Crystal	Space group	System	Functional	(+/0) charge transition level above the VBM [eV]	(+/0) charge transition level below the CBM [eV]	(0/-) charge transition level above the VBM [eV]	(0/-) charge transition level below the CBM [eV]
Na$_{3}$SiSe$_{4}$	P2$_{1}$/c, #14	As atom occupying a Se lattice site, 4e Wyckoff site, (x, y, z) = (0.48, 0.15, 0.22)	hybrid DFT (HSE06)	0.61	2.12	1.57	1.17